| crystal | functional | remark | result |
|---|---|---|---|
| a-In-Ga-Zn-O (In:Ga:Zn = 3:1:1) containing an Cl_i defect | HISS | a learned potential made the glass; not checked against measurements; a lower hop is often missed; one hop doesn't show how mobile it is | site-to-site standard deviation of the lowest single-hop migration barrier of Cl in charge state -1 0.64 eV |
| a-In-Sn-Zn-O (In:Sn:Zn = 4:1:1) containing an H_i defect | r²SCAN | a learned potential made the glass; not checked against measurements | standard deviation over sites of the lowest single-hop barrier for proton transfer to another O, charge +1 0.22 eV |
| H interstitial in an amorphous Sn-Zn mixed oxide (Sn:Zn = 1:1 by moles of metal) | r²SCAN | a learned potential made the glass; not checked against measurements; in r2SCAN it would probably ionise first at some sites | std. dev. of the lowest single-hop energy barrier over sites, H migration among metal sites, charge state -1 0.47 eV |
| interstitial fluorine in amorphous InGaZnO₄ | DD-PBE0 | a learned potential made the glass; not checked against measurements; a lower hop is often missed; one hop doesn't show how mobile it is | site-to-site standard deviation of the lowest single-hop migration barrier of F in charge state -1 0.38 eV |
| a-In-Ga-Zn-O (In:Ga:Zn = 3:1:2) containing an O_i defect | HSE06 | a learned potential made the glass; not checked against measurements; it may sooner change its charge at most sites; a lower hop is often missed | standard deviation over sites of the lowest single-hop barrier (charge 0, the O-O bond passes to another pair of O) 0.24 eV |
| a-Ga-Sn-Zn-O (Ga:Sn:Zn = 1:2:4) containing an H_i defect | DD-PBE0 | a learned potential made the glass; not checked against measurements | standard deviation over sites of the lowest single-hop barrier for proton transfer to another O, charge +1 0.29 eV; std. dev. of the lowest single-hop energy barrier over sites, H migration among metal sites, charge state -1 0.41 eV |
| H interstitial in an amorphous Sn-Zn mixed oxide (Sn:Zn = 2:1 by moles of metal) | HSE06 | a learned potential made the glass; not checked against measurements; in r2SCAN it would probably ionise first at most sites; a larger cell would probably lower r2SCAN's barrier at some sites | std. dev. of the lowest single-hop energy barrier over sites, H migration among metal sites, charge state -1 0.31 eV |
| a-In-Ga-Zn-O (In:Ga:Zn = 1:3:6) containing an Cl_i defect | r²SCAN | a learned potential made the glass; not checked against measurements; a lower hop is often missed; one hop doesn't show how mobile it is | site-to-site standard deviation of the lowest single-hop migration barrier of Cl in charge state -1 0.26 eV |
| H interstitial in an amorphous In-Mg mixed oxide (In:Mg = 5:1 by moles of metal) | HISS | a learned potential made the glass; not checked against measurements; in r2SCAN it would probably ionise first at some sites | std. dev. of the lowest single-hop energy barrier over sites, H migration among metal sites, charge state -1 0.50 eV |
| interstitial H in amorphous Sn-Zn oxide (Sn:Zn = 1:2) | HSE06 (relaxed in HSE06) | a learned potential made the glass; not checked against measurements; only 6 of 18 sites gave a value; in r2SCAN it would probably ionise first at some sites | standard deviation over sites of the lowest single-hop barrier, charge -1, from H on metal to a hydroxyl 0.25 eV |
| H interstitial in an amorphous In-Ta mixed oxide (In:Ta = 5:1 by moles of metal) | HSE06 (relaxed in HSE06) | a learned potential made the glass; not checked against measurements; in r2SCAN it would probably ionise first at most sites | std. dev. of the lowest single-hop energy barrier over sites, H migration among metal sites, charge state -1 0.28 eV |
| interstitial O in amorphous In-Ga oxide (In:Ga = 1:5) | HISS | a learned potential made the glass; not checked against measurements; a lower hop is often missed | standard deviation over sites of the lowest single-hop barrier (charge -2, the spare oxide ion moves on) 0.40 eV |
| interstitial H in amorphous In-Ga-Sn-Zn oxide (In:Ga:Sn:Zn = 2:1:1:2) | HSE06 (relaxed in HSE06) | a learned potential made the glass; not checked against measurements; only 9 of 18 sites gave a value; in r2SCAN it would probably ionise first at some sites; a larger cell would probably lower r2SCAN's barrier at most sites | standard deviation over sites of the lowest single-hop barrier, charge -1, from H on metal to a hydroxyl 0.37 eV |
| chlorine substituting for oxygen in amorphous indium gallium zinc oxide (In:Ga:Zn = 4:1:1) | r²SCAN | a learned potential made the glass; not checked against measurements; a lower hop is often missed; one hop doesn't show how mobile it is; the sites that gave a value needn't be typical | site-to-site standard deviation of the lowest single-hop migration barrier of Cl in charge state +1 0.96 eV |
| H interstitial in an amorphous In-Nb mixed oxide (In:Nb = 5:1 by moles of metal) | DD-PBE0 | a learned potential made the glass; not checked against measurements; in r2SCAN it would probably ionise first at some sites | std. dev. of the lowest single-hop energy barrier over sites, H migration among metal sites, charge state -1 0.37 eV |
| a-In-W-Zn-O (In:W:Zn = 3:1:2) containing an H_i defect | HSE06 | a learned potential made the glass; not checked against measurements | standard deviation over sites of the lowest single-hop barrier for proton transfer to another O, charge +1 0.29 eV; standard deviation over sites of the lowest single-hop barrier, charge -1, from H on metal to a hydroxyl 0.28 eV |
| a-In-Ga-Zn-O (In:Ga:Zn = 1:2:1) containing an F_i defect | HSE06 (relaxed in HSE06) | a learned potential made the glass; not checked against measurements; a lower hop is often missed; one hop doesn't show how mobile it is | site-to-site standard deviation of the lowest single-hop migration barrier of F in charge state -1 0.34 eV |
| an O vacancy in amorphous In-Ge oxide (In:Ge = 5:1) | HSE06 (relaxed in HSE06) | a learned potential made the glass; not checked against measurements | σ over sites of the lowest single-hop barrier for vacancy migration, charge +2 0.31 eV |
| F_O in amorphous Ga-Zn oxide (Ga:Zn = 5:1) | DD-PBE0 | a learned potential made the glass; not checked against measurements; a lower hop is often missed; one hop doesn't show how mobile it is | site-to-site standard deviation of the lowest single-hop migration barrier of F in charge state +1 0.60 eV |
| a-In-Sn-Zn-O (In:Sn:Zn = 1:1:1) containing an H_i defect | DD-PBE0 | a learned potential made the glass; not checked against measurements | standard deviation over sites of the lowest single-hop barrier for proton transfer to another O, charge +1 0.27 eV |
| F interstitial in an amorphous In-Ga mixed oxide (In:Ga = 1:1 by moles of metal) | r²SCAN | a learned potential made the glass; not checked against measurements; a lower hop is often missed; one hop doesn't show how mobile it is | site-to-site standard deviation of the lowest single-hop migration barrier of F in charge state -1 0.25 eV |
| oxygen vacancy in amorphous Ga–Sn–O (Ga:Sn = 1:1) | HISS | a learned potential made the glass; not checked against measurements | σ over sites of the lowest single-hop barrier for vacancy migration, charge +2 0.46 eV |
| an O vacancy in amorphous In-Ga-Zn oxide (In:Ga:Zn = 1:4:1) | HSE06 (relaxed in HSE06) | a learned potential made the glass; not checked against measurements | σ over sites of the lowest single-hop barrier for vacancy migration, charge +2 0.26 eV |
| Cl interstitial in an amorphous Ga-Zn mixed oxide (Ga:Zn = 1:1 by moles of metal) | HSE06 (relaxed in HSE06) | a learned potential made the glass; not checked against measurements; a lower hop is often missed; one hop doesn't show how mobile it is | site-to-site standard deviation of the lowest single-hop migration barrier of Cl in charge state -1 0.67 eV |
| interstitial oxygen in amorphous Ga₂O₃ | r²SCAN | a learned potential made the glass; not checked against measurements; a lower hop is often missed | standard deviation over sites of the lowest single-hop barrier (charge -2, the spare oxide ion moves on) 0.41 eV |